Simulation summary

compound	symmetry	case	method	remark	result	lab value
Zr3AlC2 MAX phase	P63/mmc	P substituting for C, 1 in 12	DFT-PBEsol	-	N(E) within ~0.4 eV of EF 0.318 states/eV per atom	-
ordered In0.4Al0.6P	No. 119	S_P center (next to 4 In), substitution level 1/25	DFT-r2SCAN	-	unit cell dimension a 3.982 Å; unit-cell parameter c 28.36 Å; average bond length at the dopant site (4 nearest neighbors) 2.606 Å; lattice volume change on a per-atom basis -0.076 %	-
B1 Rb1 S2	No. 167	-	r2SCAN+D3(BJ)+SOC	doubtful: it includes the strain energy of another functional's geometry	E_f -1.08 eV/atom	-
O4 Ru1 Ti1(001) surface	No. 14	7.3 Å slab	DFT-r2SCAN	-	N(E) within ~0.2 eV of EF 0.417 states/eV per atom	-
Pd6Ge2S	P31m	-	DFT-r2SCAN	-	N(E) within ~0.4 eV of EF 0.387 states/eV per atom	-
Al1 Ni8	No. 139	V_Ni^0 center (next to 2 Al and 10 Ni), periodic cell with 27 atoms	DFT-r2SCAN	-	N(E) within ~0.4 eV of EF 1.026 states/eV per atom; spin polarization ratio near the Fermi energy -62.19 %; cell spin magnetic moment 12.35 Bohr magnetons; maximum spin magnetic moment on a single atom 0.662 Bohr magnetons	-
Al2 Co1 Ti1	-	slab cut parallel to the (11-20) plane, around 8 Å in thickness, indices relative to the ordered structure's axes, outermost Al exchanged for Ga	DFT-PBEsol	-	net magnetization 0.30 μB/atom	-
In1 Nb1 V4	No. 216	Vac_Nb^0 center, periodic cell with 24 atoms	DFT-HSE06	-	N(E) within ~0.4 eV of EF 0.752 states/eV per atom	-
C1 P2 Sc4	No. 55	-	SCAN+rVV10	doubtful: it includes the strain energy of another functional's geometry	E_f -1.23 eV/atom	-
In3GaN2As2	Cm	(010) surface, 5.7 Å film	DFT-HSE06	-	calculated lowest direct bandgap 1.449 eV	-
PtAg3	I4/mmm	-	DFT-HSE06	-	N(E) within ~0.2 eV of EF 0.224 states/eV per atom; mean Fermi speed 12.01 10⁵ m/s	-
VPt4	I4/m	(110) surface, 13.0 Å film	BEEF-vdW	doubtful: it includes the strain energy of another functional's geometry	surface energy 2.06 J m⁻²	-
HfPt2S2Se4	C2/m	sheet, 1 layer	HSE06+D3	-	cleavage energy Ecl 0.29 J m⁻²	-
Br1 Cl3 Sb1	No. 1	I_Br center (site 1 of 2), substitution level 1/6	HSE06+D3(BJ)	-	calculated energy gap between occupied and unoccupied states 1.974 eV	-
Cd2 Hg3 S3 Se2	No. 44	Sb_Se center (site 2 of 2), substitution level 1/6	DFT-r2SCAN	doubtful	unit-cell parameter c 30.50 Å	-
Au6 Cr1 Pd2(010) surface	No. 12	6.0 Å slab	DFT-HSE06	not the ground state; doubtful	spin polarization ratio near the Fermi energy 5.89 %	-
Ir3 La2 Mn1	No. 166	Pt_Ir center, substitution level 1/12	DFT-r2SCAN	-	unit cell dimension a 5.651 Å; unit-cell parameter c 12.48 Å; average bond length at the dopant site (12 nearest neighbors) 2.986 Å; lattice volume change on a per-atom basis 0.355 %	-
Ag2 Br4 Hg1(101) surface	No. 121	16.1 Å slab	DFT-PBEsol	-	electron affinity (EA) 5.09 eV	-
stannite Cu2HgSnSe4	No. 121	-	B3PW91	-	calculated width of the largest electronic gap close to EF 0.497 eV; calculated energy gap between occupied and unoccupied states 0.497 eV	band gap = 0.17 eV (stannite, 300 K, direct)
ordered Cs0.6Rb0.4I	No. 12	-	HISS	-	CBM effective mass 0.36 m_0	-
La3In2	Immm	-	PET-OMat-S (machine-learned potential)	-	E_f -0.43 eV/atom	-
Br6 Cu2 Te1	No. 148	free-standing 2D crystal, 2-layer-thick film	r2SCAN+rVV10	-	calculated VBM–CBM gap 1.61 eV	-
Nb1 S5 Se5 W4	No. 8	free-standing 2D crystal, 1-layer	r2SCAN+D3(BJ)	-	mean NN distance 2.444 Å; thickness between the outermost atoms 3.610 Å; unit cell dimension a 3.276 Å; cell parameter along the b axis 28.35 Å	-
orthorhombic Al2 C3 Th2	Pnnm	Ba substitutional on Th, 1 out of 8	r2SCAN+SOC	-	ΔE_sub 3.53 eV	-